DFT results

| Formula | Space group | Functional | Result | experimental value |
|---|---|---|---|---|
| titanite (CaTiSiO5) | No. 15 | PBE | density 3.43 g/cm3; E_compound − E_competing phases -8 meV/atom; cohesive energy 6.46 eV atom⁻¹ | density 3.53 g/cm³ (titanite, calculated from X-ray cell) |
| hexagonal CoO | - | r2SCAN+rVV10 | density 5.46 g/cm3; E_compound − E_competing phases 112 meV/atom; cohesive energy 5.04 eV atom⁻¹ | CoO (Fm-3m): density 6.438 g/cm³ (298 K), cohesive energy 911.8 kJ/mol, or 4.725 eV per atom (standard enthalpy of atomisation at 298 K) |
| rhombohedral Cs3W2Br9 | No. 160 | r2SCAN+rVV10 | density 5.30 g/cm3; cohesive energy 3.50 eV atom⁻¹ | - |
| orthorhombic Ba(OH)Br | No. 62 | r2SCAN | density 4.43 g/cm3; E_compound − E_competing phases -47 meV/atom; cohesive energy 4.35 eV atom⁻¹ | - |